When CuCoTi2 in P4mm, No. 99 is calculated with EAM (force field) (remark: without LO-TO splitting), the highest Γ-point phonon frequency is 277 1/cm.

We ran DFT-PBEsol on AlRuZr4C2 in P-6m2, No. 187 (remark: without LO-TO splitting) and found that its highest Γ-point phonon frequency is 558 1/cm.

We ran DFT (LDA) on CdCu2SiS4 in I-42m, No. 121 (remark: without LO-TO splitting) and found that its highest Γ-point phonon frequency is 512 1/cm.

When Pt2V3Nb3 in R32, No. 155 is calculated with MACE-MPA-0 (machine-learned potential) (remark: without LO-TO splitting), the highest Γ-point phonon frequency is 217 1/cm.

When CuPt2Y in I4/mmm, No. 139 is calculated with MACE-MPA-0 (machine-learned potential) (remark: without LO-TO splitting), the highest Γ-point phonon frequency is 192 1/cm.

We ran MACE-MPA-0 (machine-learned potential) on Co2AgCu in I4/mmm (remark: without LO-TO splitting) and found that its highest Γ-point phonon frequency is 225 1/cm.

We ran PET-OMAD-S (machine-learned potential) on CuIr2Sc3 in P4/mmm, No. 123 (remark: without LO-TO splitting) and found that its highest Γ-point phonon frequency is 299 1/cm.

We ran DFT-PBEsol on HfY5N6 in C2/m, No. 12 (remark: without LO-TO splitting) and found that its highest Γ-point phonon frequency is 567 1/cm.

When ScHfTi2Sb2 in I4mm is calculated with DFT-PBEsol (remark: without LO-TO splitting), the highest Γ-point phonon frequency is 298 1/cm.

We ran DFT-PBEsol on V2Au3 in P4/nmm (remark: doubtful; without LO-TO splitting) and found that its highest Γ-point phonon frequency is 266 1/cm.

We ran MACE-MPA-0 (machine-learned potential) on RuNb2 in I4/mmm, No. 139 (remark: without LO-TO splitting) and found that its highest Γ-point phonon frequency is 248 1/cm.

When Ni8Nb in I4/mmm, No. 139 is calculated with DFT-PBEsol (remark: without LO-TO splitting), the highest Γ-point phonon frequency is 286 1/cm.